Within B1WC, SnPbGe₆Se₆Te₂ (Pm) is found to have a calculated band-gap energy of 0.71 eV.
Within HISS, SrAg₂SbAs(100) (P4/nmm) (6.9 Å thin film) is found to have a calculated band-gap energy of 0.00 eV.
Within HSE06, NiAuSn₄(101) (P4/mmm) (7.4 Å thin film) is found to have a calculated band-gap energy of 0.00 eV.
Within HSE12s, RuIn₃(100) (P4₂/mnm) (10.5 Å thin film) (remark: doubtful: the run may have ended in a false, metastable or unconverged electronic or spin state) is found to have a calculated band-gap energy of 0.00 eV.
Within HSE06, Zn₆TeSe₅ (C2) is found to have a calculated band-gap energy of 1.42 eV.
HfTi₅Ga₆(001) (Immm) (6.0 Å thin film) was studied in HSE06, where its calculated band-gap energy equals 0.00 eV.
Within HSE06, BaVO3 (R-3m) is found to have a calculated band-gap energy of 0.00 eV.
Within HSE06, a (010)-oriented film of Ca₂AlSi (around 11 Å in thickness, indices relative to the ordered structure's axes, outermost Ca exchanged for Zr) is found to have a calculated band-gap energy of 0.00 eV.
Within HSE06, Mn₃Ga₂Al(100) (Cmmm) (3.8 Å thin film) is found to have a calculated band-gap energy of 0.00 eV.
Experimentally, Mn2B (phase not stated) has a band gap of 0 eV (a metal, no gap). Within HSE06, Mn₂B (dimanganese boride) (Fddd) is found to have a calculated band-gap energy of 0.00 eV.
Within r2SCAN, ordered Ba₀.₈Ca₀.₂Te(112̄0) (R3̄m) (9.6 Å thin film) is found to have a calculated band-gap energy of 1.95 eV.
Mg3Rh2Zn4 (C2/m) was studied in HSE06, where its calculated band-gap energy equals 0.00 eV.